ZnI2 (P-3m1): theory against experiment

Formation energy
- expt.: -208 kJ/mol, or -0.719 eV/atom (formation enthalpy, CdI2 type)
- calculated, r2SCAN+rVV10: -0.845 eV/atom
- calculated, DFT (LDA): -0.8 eV/atom
- calculated, BEEF-vdW: -0.681 eV/atom
- calculated, PET-MAD-S 1.6+D3(BJ) (machine-learned potential): -0.826 eV/atom
- calculated, rVV10: -0.812 eV/atom
- calculated, r2SCAN+D3(BJ): -0.814 eV/atom

Lattice constant c
- expt.: 6.54 Å (CdI2 type)
- calculated, rev-vdW-DF2: 6.744 Å
- calculated, HSE06+D3: 6.966 Å

Lattice constant a
- expt.: 4.25 Å (CdI2 type)
- calculated, rev-vdW-DF2: 4.054 Å
- calculated, HSE06+D3: 4.051 Å

Cohesive energy
- expt.: 132 kcal/mol, or 1.908 eV per atom (CdI2 type)
- calculated, r2SCAN+rVV10: 2.1 eV/atom

Density
- expt.: 4.7 g/cm³ (CdI2 type)
- calculated, r2SCAN+rVV10: 5.55 g/cm³
- calculated, rev-vdW-DF2: 5.523 g/cm³
- calculated, HSE06+D3: 5.355 g/cm³